Simulation summary

compound	case	method	remark	Gibbs energy of the reactant complex relative to the separated reactants (25 °C) [kJ/mol]	Gibbs energy of the first transition state relative to the separated reactants (Si-O forms, 25 °C) [kJ/mol]	Gibbs energy of the intermediate relative to the separated reactants (adduct, 25 °C) [kJ/mol]	Gibbs energy of the second transition state relative to the separated reactants (H-O forms, Si-H breaks and O-Cl breaks, 25 °C) [kJ/mol]	Gibbs energy of the product complex relative to the separated reactants (25 °C) [kJ/mol]
aqueous oxidation of the Si-H bond of Si-H at a corner of a ten-atom cage cut from silicon and capped with H, as on a (111) face (a cluster model of silicon) by ClO⁻	3 further explicit waters, etchant at 1 mol/L, multistep oxidation	LC-ωPBE-D3(BJ)/SMD//B3LYP-D4	this method missed its lab check	40.3	60.4	56.2	122.9	-359.4